Computed values

PET-MAD-S 1.6 (machine-learned potential) gives the (10-10) surface of Rh2Pt7 in P-31m (16.5 Å film) a surface energy of 2.16 J/m².
HSEsol gives the (110) surface of MoPt3 in Pmmm (9.0 Å film) (remark: doubtful: it includes the strain energy of another functional's geometry) a surface energy of 2.22 J/m².
PET-OMat-S (machine-learned potential) predicts that the (110) surface plane of tetragonal YScRuAg in P4mm (slab thickness = 7.0 Å) has a surface energy of 1.18 J/m².
PET-OMAD-S (machine-learned potential) predicts that the (110) surface of Ti4CuGa5 in P4/m (13.1 Å film) has a surface energy of 2.07 J/m².
SevenNet-0 (machine-learned potential) gives the (100) surface plane of orthorhombic Y2IrNiAl in Imm2 (slab thickness = 4.1 Å) a surface energy of 1.21 J/m².
DFT (r2SCAN) predicts that the (001) surface of Ti2ZnO in Cmcm (8.2 Å film) has a surface energy of 1.53 J/m².
DFT-PBEsol gives the (100) surface plane of tetragonal Ti6IrCo in I4/mmm (slab thickness = 8.5 Å) a surface energy of 2.00 J/m².
optB88-vdW predicts that the (110) surface of Nb4Mo in I4/m (10.3 Å film) (remark: doubtful: it includes the strain energy of another functional's geometry) has a surface energy of 2.66 J/m².
optB88-vdW gives the (001) surface plane of monoclinic PdPtAs4 in P2_1/c (slab thickness = 12.0 Å) (remark: doubtful: it includes the strain energy of another functional's geometry) a surface energy of 1.15 J/m².
DFT (LDA) predicts that the (110) surface plane of L10 FeNi in P4/mmm (slab thickness = 5.2 Å) (remark: doubtful: it includes the strain energy of another functional's geometry) has a surface energy of 3.36 J/m².
Stillinger-Weber (force field) gives the (100) surface plane of tetragonal Cd2Hg2ZnTe5 in I-4m2 (slab thickness = 9.1 Å) a surface energy of 0.54 J/m².
WC gives the (11-20) surface plane of trigonal TaMoN2 in P-3m1 (slab thickness = 8.6 Å) (remark: doubtful: it includes the strain energy of another functional's geometry) a surface energy of 2.69 J/m².
PET-OMAD-S+D3(BJ) (machine-learned potential) predicts that the (010) surface plane of monoclinic yttrium zirconate in C2/m (slab thickness = 14.1 Å) has a surface energy of 1.52 J/m².
hybrid DFT (HSE06) gives the (10-10) surface plane of hexagonal La3RhAl3Sn2 in P-62m (slab thickness = 6.4 Å) (remark: doubtful: it includes the strain energy of another functional's geometry) a surface energy of 0.92 J/m².
PET-OMAD-S (machine-learned potential) gives the (10-10) surface plane of hexagonal ZrTi5 in P-62m (slab thickness = 8.9 Å) a surface energy of 2.06 J/m².
WC predicts that the (10-10) surface plane of hexagonal KSrBi in P6_3/mmc (slab thickness = 15.3 Å) has a surface energy of 0.90 J/m².
DFT (r2SCAN) gives the (110) surface plane of cubic Ba2PoMnO6 in Fm-3m (slab thickness = 5.8 Å) (remark: not the ground state) a surface energy of 0.92 J/m².
DFT-PBEsol gives the (001) surface plane of orthorhombic Ti2NbSn in Cmcm (slab thickness = 4.7 Å) (remark: doubtful: the cells may differ in a second way, such as a distortion that only some of them made, so their differences needn't come from the stated change) a surface energy of 1.79 J/m².
SevenNet-l3i5 (machine-learned potential) predicts that the (001) surface plane of orthorhombic NbNiB2 in Pnma (slab thickness = 12.2 Å) has a surface energy of 2.63 J/m².
hybrid DFT (HSE06) gives the (110) surface of MnNi2Zn in Fm-3m (8.0 Å film) (remark: doubtful: it includes the strain energy of another functional's geometry) a surface energy of 1.78 J/m².
SOGGA predicts that the (010) surface of CoNi5Zn6 in Cmmm (11.6 Å film) (remark: doubtful: it includes the strain energy of another functional's geometry) has a surface energy of 1.98 J/m².
DFT-PBEsol gives the (100) surface plane of tetragonal CsNaHgTe2 in I-4m2 (slab thickness = 9.5 Å) a surface energy of 0.22 J/m².
PBEsol+SOC predicts that the (11-20) surface plane of trigonal neodymium oxysulphide in P-3m1 (slab thickness = 3.9 Å) has a surface energy of 0.92 J/m².
DFT-PBEsol predicts that the (100) surface plane of tetragonal Mg4MnSTe4 in I-4 (slab thickness = 19.7 Å) has a surface energy of 0.61 J/m².
r2SCAN+SOC predicts that the (001) surface plane of monoclinic Ba2SnTe3 in C2/c (slab thickness = 9.0 Å) (remark: doubtful: it includes the strain energy of another functional's geometry) has a surface energy of 0.30 J/m².
hybrid DFT (HSE06) gives the (010) surface plane of monoclinic Cs2Al2P2S in C2/m (slab thickness = 4.0 Å) a surface energy of 0.38 J/m².
hybrid DFT (HSE06) gives the (10-10) surface plane of trigonal molybdenum hemicarbide in P-31m (slab thickness = 9.0 Å) (remark: doubtful: it includes the strain energy of another functional's geometry) a surface energy of 3.35 J/m².
DFT-PBEsol gives the (11-20) surface plane of rhombohedral Pb4SnS4Te in R3m (slab thickness = 4.2 Å) a surface energy of 0.25 J/m².
DFT (r2SCAN) gives the (001) surface of Rb2SbF5 in Cmcm (6.8 Å film) a surface energy of 0.27 J/m².
DFT (LDA) gives the (11-20) surface of MgScCu2Ga2 in P-3m1 (8.5 Å film) (remark: doubtful: it includes the strain energy of another functional's geometry) a surface energy of 1.55 J/m².
hybrid DFT (HSE06) gives the (110) surface plane of tetragonal Hf5NbFe4 in P4/mmm (slab thickness = 8.8 Å) (remark: doubtful: it includes the strain energy of another functional's geometry) a surface energy of 2.62 J/m².
DFT-PBEsol gives the (100) surface of MgMo2Si2 in P4/mbm (6.6 Å film) a surface energy of 2.63 J/m².